Computed values

When Bi8Ge3O18 (Cc) (element: O, temperature: 1200, vacancies: 2) is calculated with PET-MAD corrected by r²SCAN, by classical dynamics (remark: from a line fitted to a curved Arrhenius plot), the activation energy of O's diffusion with 2% of its sites empty, in dynamics under a potential corrected by DFT is 0.57 eV.